SrNiAl4 (Pmma) by DFT-r2SCAN → electronic DOS at the Fermi energy 0.27 per eV per atom
Fe6Co2N (I4/mmm) by DFT-r2SCAN → ρλ along the worst axis 20.5 ×10⁻¹⁶ Ω m², current spin polarisation P 11 %
K4Dy3PuS8 (R-3m) by r2SCAN+rVV10 → absolute local spin moment on Pu with SOC included and 4f moments omitted 4.54 μ_B, total m_s (with SOC, excl. 4f) 4.85 μB per formula unit
Sr2AgIn4Al3 (P-4m2) by DFT-r2SCAN → interband contribution to ε_2 at 3 eV 16, interband contribution to ε_2 at 5 eV 4.1
Zr2IrCu (Pmc2_1) by DFT-r2SCAN → volume-normalized absorption cross section of a small nanosphere in water (400–700 nm) 13 μm²/μm³, volume-normalized absorption cross section of a small nanosphere in water (700–1350 nm) 5.0 μm²/μm³
C12H10Br4 (P-1) by r2SCAN+rVV10 → band gap pressure coefficient -99.6 meV/GPa, calculated band gap volume deformation potential 1.14 eV, calculated dE_g^dir/d ln V 0.29 eV, B 11.4 GPa
MnInMoF6 (P-31c) by r2SCAN with spin–orbit coupling → m_orb(Mo) for M ∥ c -0.074 μ_B, μ_orb of Mo (spins ∥ [1 −1 0]) -0.066 μ_B
BaSrGe (P4/nmm) by r2SCAN with spin–orbit coupling → valence-band spin splitting Δ_v 0.00 meV, VB spin-splitting coefficient α 0.00 eV Å, conduction-band spin splitting Δ_c 0.00 meV, conduction-band spin-splitting constant α 0.00 eV Å
C7H7Cl2CuN7 (P-1) by r2SCAN+rVV10 → average Bader charge of Cu 1.08 e, average Bader charge of C 0.23 e, average Bader charge of N -0.32 e, average Bader charge of H 0.12 e, average Bader charge of Cl -0.66 e
CsHgNpS3 (Cmcm) by r2SCAN+rVV10 shifted to the HSE06 gap → calculated blueshift of the absorption onset from the bandgap 0.80 eV, lowest photon energy with direct absorption coefficient α_dir ≥ 10 μm⁻¹ 2.53 eV, direct optical absorption coefficient α at λ = 589 nm 0.67 per μm, photovoltaic efficiency limit of a 0.5 μm film from direct optical transitions 20.5 %
NiSe2O5 (C2/c) by r2SCAN+U+rVV10 → CB effective mass m_e* at 3° from the a* direction 0.89 m0, b-axis electron effective mass 1.8 m0, electron effective mass in a direction tilted 3 degrees from the c axis 3.1 m0
SrCo2AsP (I4mm) by DFT-r2SCAN → volume-normalized absorption cross section of a small nanosphere in water (400–700 nm) 23 μm²/μm³, volume-normalized absorption cross section of a small nanosphere in water (700–1350 nm) 9.8 μm²/μm³
Ra2InTaO6 (Fm-3m) by DFT-HSE06 → calculated E_gap 5.65 eV
ZrPd2Al5 (I4/mmm) by DFT-r2SCAN → mean Bader basin volume V_Bader of Zr 16.6 Å³, mean Bader basin volume V_Bader of Pd 23.1 Å³, mean Bader basin volume V_Bader of Al 12.7 Å³
ErZnIn (P6_3/mmc) by DFT-r2SCAN → C11 157 GPa, C12 48.1 GPa, C13 47.0 GPa, C33 91.2 GPa, C44 58.1 GPa
NaAl2WO6 (C2/c) by r2SCAN+U shifted to the HSE06 gap → refractive index for 589 nm light polarised parallel to the b-axis 1.89, real part of the refractive index at 589 nm with the electric field 19° off the a axis 1.90, index of refraction at 589 nm for light polarized 29° from the c-axis 2.10
BaPd5Au7 (Imm2) by DFT-r2SCAN → unscreened intraband plasma energy 3.97 eV, minimum Drude plasma frequency over polarization directions 3.72 eV, Q_LSP (−ε′/ε″) at 633 nm 0.30, solar absorptance of an opaque sample 39 %, luminous transmittance of a 10 nm thick film 32 %, spectral width of the hyperbolic regime 0.00 eV
La3FeAl3Si2 (P-62m) by DFT-r2SCAN → cell volume per atom 22.1 Å³ per atom
HfCuGaAl (Pmmm) by DFT-r2SCAN → Hf-5d N(E_F) per eV per Hf atom 0.66, Cu-3d N(E_F) per eV per Cu atom 0.12, Ga-4s N(E_F) per eV per Ga atom 0.011, Ga-4p N(E_F) per eV per Ga atom 0.14, Al-3p N(E_F) per eV per Al atom 0.16
Hf2TiAuN (P4/mmm) by DFT-r2SCAN → average Bader charge of Hf 1.63 e, average Bader charge of Ti 1.26 e, average Bader charge of Au -2.42 e, average Bader charge of N -2.09 e
La6PdAg (I4/mmm) by DFT-r2SCAN → La–Ag nearest-neighbor distance 3.24 Å, La–Pd nearest-neighbor distance 3.24 Å, shortest La–La bond length 3.62 Å
CaAg2SiF8 (P2/m) by DFT-r2SCAN → calculated E_gap 2.54 eV
Li2AuSn2 (I4_1/amd) by DFT-r2SCAN → D(E_F) with spin-orbit interaction 0.27 per eV per atom
CaYSi2 (Cmcm) by DFT-r2SCAN → ρλ along the worst axis 252 ×10⁻¹⁶ Ω m²